Calculated properties

Sc4Ag2ZnAl (R-3m, no. 166), point defect Al_Sc^× (8-fold site), cell size N_atoms = 32; r2SCAN+SOC; density of states within about 0.4 eV of the Fermi energy: 0.748 states/eV per atom
Hf4RhPd3 (Pm, no. 6), point defect Zn_Pd (site 2 of 3), substituted fraction x = 1/12; r2SCAN+rVV10; density of states within about 0.4 eV of the Fermi energy: 0.718 states/eV per atom
Mo2Ir3Co3 (P-6m2, no. 187), point defect Rh_Co, substituted fraction x = 1/9; rev-vdW-DF2; density of states within about 0.4 eV of the Fermi energy: 0.840 states/eV per atom; spin polarization near EF: 2.34 %; total spin moment per cell: 4.943 μB; largest local spin magnetic moment μ_spin: 0.730 μB
Sr2CaPd4In3 (C222, no. 21), point defect Ba_Sr, substituted fraction x = 1/6; r2SCAN; density of states within about 0.4 eV of the Fermi energy: 0.528 states/eV per atom
CaAlSi (I41md, no. 109), point defect Sb_Si, substituted fraction x = 1/10; HSE12; density of states within about 0.4 eV of the Fermi energy: 0.224 states/eV per atom
MgNi2AsO6 (R3, no. 146), point defect Cu_i^×, cell size N_atoms = 40; PBEsol; density of states within about 0.4 eV of the Fermi energy: 0.266 states/eV per atom; spin polarization near EF: 60.71 %; total spin moment per cell: 13 μB; largest local spin magnetic moment μ_spin: 1.386 μB
Co2MgSi (Immm, no. 71); r2SCAN; density of states within about 0.4 eV of the Fermi energy: 0.487 states/eV per atom; Hill-averaged shear modulus GH: 116.9 GPa; E_Hill: 290.4 GPa; isotropic Poisson ratio (VRH): 0.242; longitudinal wave velocity of the polycrystalline aggregate: 7.375 km s⁻¹; vt (polycrystal): 4.303 km s⁻¹
BaOs4Sb12 skutterudite, point defect V_Sb^×, cell size N_atoms = 34; HSE12; density of states within about 0.4 eV of the Fermi energy: 0.383 states/eV per atom
MgMoPd6 (P4/mmm, no. 123), point defect Co_Pd (next to 4 Mo and 8 Pd), substituted fraction x = 1/24; r2SCAN; density of states within about 0.4 eV of the Fermi energy: 0.578 states/eV per atom
Mn2GeS4 (I41/amd, no. 141), point defect As_S, substituted fraction x = 1/16; r2SCAN; density of states within about 0.4 eV of the Fermi energy: 0.508 states/eV per atom; spin polarization near EF: 14.23 %; total spin moment per cell: 30.2 μB; largest local spin magnetic moment μ_spin: 3.690 μB
Cu2HgSnSeTe3 (Cm, no. 8), point defect S_Se, substituted fraction x = 1/4; PBEsol; density of states within about 0.4 eV of the Fermi energy: 0.156 states/eV per atom
Nb11W5 (Pm-3m, no. 221); r2SCAN-L; density of states within about 0.4 eV of the Fermi energy: 1.033 states/eV per atom